* Au3Ag (space group C2/m), (010) surface, 5.7 Å film: DFT (PBEsol) surface energy γ 1.23 J m-2
* fcc Ir (space group Fm-3m), (001) surface, 13.4 Å film: MEAM (force field) surface energy γ 2.91 J m-2
* Cd (space group I4/mmm), (100) surface plane, 13.4 Å film: PET-OMat-S (machine-learned potential) surface energy γ 0.40 J m-2 [experimental value: Cd (phase not stated): mean surface energy = 0.67 J/m² (573 K)]
* Mo4Re (space group C2/m), (100) surface plane, 12.7 Å film: MACE-MPA-0 (machine-learned potential) surface energy γ 2.96 J m-2
* HfPdSi (space group Pnma), (010) surface plane, 7.7 Å film: AM05 (remark: doubtful: it includes the strain energy of another functional's geometry) surface energy γ 2.62 J m-2
* hexagonal WC (space group P-6m2), (11-20) surface plane, 8.8 Å film: DFT (PBE) surface energy γ 3.77 J m-2 [experimental value: WC (P-6m2): mean surface energy = 2.8 J/m²]
* ordered Si0.5Ge0.5O2 (space group Cmmm), (100) surface plane, 6.1 Å film: optB88-vdW (remark: doubtful: it includes the strain energy of another functional's geometry) surface energy γ 1.24 J m-2
* InSe (space group Pnnm), (010) surface plane, 22.1 Å film: PBE+D3(BJ) (remark: doubtful: it includes the strain energy of another functional's geometry) surface energy γ 0.68 J m-2
* TiPt8 (space group I4/mmm), (001) surface plane, 7.9 Å film: DFT (PBE) surface energy γ 2.05 J m-2
* Ruddlesden–Popper KLaTiO4, (100) surface plane, 5.7 Å film: SevenNet-0 (machine-learned potential) surface energy γ 0.83 J m-2
* Li2SbNbO6 (space group Amm2), (010) surface plane, 13.3 Å film: DFT (PBEsol) surface energy γ 0.12 J m-2
* Sr2OS (space group R-3m), (11-20) surface, 4.0 Å film: DFT (PBEsol) (remark: doubtful: it includes the strain energy of another functional's geometry) surface energy γ 0.58 J m-2
* wurtzite GaP (space group P63mc), (11-20) surface, 15.3 Å film: RPBE+D3 (remark: doubtful: it includes the strain energy of another functional's geometry) surface energy γ 0.86 J m-2 [experimental value: GaP (zinc-blende, F-43m): surface energy = 1.9 J/m² ((110) face)]
* In3P2As (space group P3m1), (11-20) surface plane, 8.4 Å film: DFT (PBEsol) surface energy γ 0.61 J m-2
* LiGaTe2 (space group R3m), (11-20) surface plane, 11.0 Å film: DFT (r2SCAN) (remark: doubtful: it includes the strain energy of another functional's geometry) surface energy γ 0.19 J m-2
* LaRu2P2 (space group I4/mmm), (101) surface plane, 7.5 Å film: MACE-MPA-0 (machine-learned potential) surface energy γ 1.31 J m-2
* PdSn (space group Pnma), (001) surface plane, 9.4 Å film: r2SCAN+SOC (remark: doubtful: it includes the strain energy of another functional's geometry) surface energy γ 1.07 J m-2
* LaY2LuO6 (space group P3m1), (11-20) surface plane, 7.4 Å film: SevenNet-l3i5 (machine-learned potential) surface energy γ 1.08 J m-2
* ordered AlP0.6Sb0.4 (space group R3m), (11-20) surface plane, 6.1 Å film: DFT (PBE) surface energy γ 0.64 J m-2
* ScIn3C3 (space group P-6m2), (11-20) surface plane, 9.5 Å film: PET-OMat-S (machine-learned potential) surface energy γ 0.23 J m-2
* ordered Mg0.5Zn0.5O (space group R-3m), (11-20) surface plane, 4.5 Å film: DFT (PBE) (remark: doubtful: it includes the strain energy of another functional's geometry) surface energy γ 2.07 J m-2
* BaSeS3 (space group P2_1/m), (001) surface plane, 20.4 Å film: RPBE (remark: doubtful: it includes the strain energy of another functional's geometry) surface energy γ 0.00 J m-2
* MnCo3 (space group Pmmm), (110) surface plane, 8.1 Å film: PET-OMat-S (machine-learned potential) surface energy γ 2.19 J m-2
* pyrite IrO2, (001) surface plane, 4.9 Å film: DFT (PBE) (remark: doubtful: it includes the strain energy of another functional's geometry) surface energy γ 1.75 J m-2